First-principles data

1. Si dangling bond (backed by three O) with added NH2 near the interface of SiO2 on the polar faces of 4H-SiC, 4.6 Å into the amorphous SiO2 from interface 1, the Si face, (0001), of 4H-SiC against SiO2: HISS (remark: one site in one model; the site was built around H, so may be tight; a lower structure may be missing; not checked against measurements) passivation reaction energy (negative if exothermic) exchanging atoms with N2 molecules and H2 molecules (Fermi level at mid-gap of 4H-SiC) -3.05 eV, passivation reaction energy (negative if exothermic) from NH3, releasing 1/2 H2 (Fermi level at mid-gap of 4H-SiC) -1.83 eV